ordered Ge0.75Si0.25O2 in Cmmm | TASK | electron effective mass 0.34 m_e
HfZrTi2S8 in P3m1 | r²SCAN (remark: doubtful: the gap is so narrow that the bands may be inverted) | electron effective mass 0.71 m_e